Computed values

Q: What does r²SCAN+rVV10 give for the band of the O-H stretch of hydrogen-bonded OH bonded to Si (the lower in wavenumber of 2 such; one mode per cell) at the reacting site after the step Hf-O-H* + ZnEt2 → Hf-O-ZnEt* + C2H6 (earlier: HfCl4 binds at O-H and loses Cl as HCl, then H2O replaces the grafted group's Cl with OH, releasing HCl (three times)) on hydroxylated α-cristobalite SiO2(101) (single silanols, 4.9 OH/nm²) (lateral cell size 1.6 nm²) (remark: such values missed their lab check in r2SCAN+rVV10; the product may have lower forms; rough for a hydrogen-bonded group)?
A: The anharmonic wavenumber (Morse estimate) is 2589 cm-1.

Q: What does r²SCAN give for the vacancy–carbon complex (Vac_Al–C_N) in wurtzite aluminum nitride (P6_3mc, #186) (M_tot = 0 μ_B at q = 0, M_tot = 1 μ_B at q = -1, metastable state at q = -1) (remark: it has rearranged away from the named sites; one charge is never the lowest (negative U); the same atoms are lower as another defect)?
A: The mass-weighted displacement ΔQ between the charge states (0/-1) is 1.13 amu^½ Å and the largest displacement of an atom between the charge states (0/-1) is 0.11 Å.

Q: What does RPBE on rescaled r²SCAN geometries give for the B_i-H_i defect pair in Mo (molybdenum) (Im-3m, #229) (supercell of 108 sites, pair distance 3.10 Å, 1 shared host neighbour, B with 6 and H with 4 neighbouring Mo) (remark: not checked against measurements)?
A: The binding energy (positive if they attract) is -0.017 eV.

Task: estimate the LDA on r²SCAN+rVV10 geometries result for a free-standing (101) slab of polar orthorhombic (Pca21) HfO2 with 4 cation layers (polar along c, F⁻ addition (positive face) paired with O-to-F exchange (negative face), 1 of each per cell, in-plane area 36 Å²) (remark: not checked against measurements; the bare film is only metastable).
Answer: energy change from the bare film (per pair of charges put on the faces, taking up HF and giving off H2O, negative if favorable) -3.506 eV

Q: What does r²SCAN give for a Si dangling bond (backed by two Si and one O) with B in place of the Si near the interface of SiO2 on Si0.75Ge0.25(001) strained to Si (Si0.75Ge0.25 side of interface 2, d = 0.8 Å) (remark: one site in one model; not checked against measurements)?
A: The passivation reaction energy (negative if exothermic) exchanging atoms with α-rhombohedral B and Si (Fermi level at mid-gap of Si0.75Ge0.25) is -0.44 eV.

Task: estimate the r²SCAN+rVV10 result for a gain peak (mostly the rock of CH3 bonded to O) in the infrared difference spectrum (after less before, reacting groups only, field normal to the surface, 20 cm-1 line width) of the step Si-H* + Hf(OMe)4 → Si-Hf(OMe)3* + MeOH on H-passivated Si(100)-2×1 surface made up of H–Si–Si–H dimers (lateral cell size 1.2 nm²) (remark: the product may have lower forms).
Answer: harmonic wavenumber 1174 cm-1

Task: estimate the LAK on r²SCAN geometries result for Si-doped GaSb (F-43m, 5.5×10²⁰ cm⁻³, 3.12% of Sb sites substituted) (without spin-orbit coupling, r2SCAN+rVV10 cell size and shape kept as before doping, periodically spaced neutral dopants) (remark: the same calculation in HSE06 missed its lab check).
Answer: rise of the absorption edge 0.462 eV, optical effective mass of the holes 0.328 m_e and unscreened plasma energy 1.52 eV

Q: What does GGA-PBEsol give for the band of the antisymmetric C-H stretch of CH2 bonded to C and Ir (one mode per cell) at the reacting site before the step ZnEt* → Zn* + Et* (earlier: ZnEt2 dissociates at its bond to Et) on pristine Ir(111) slab (lateral cell size 1.0 nm²)?
A: The mean length of the stretching bonds is 1.105 Å.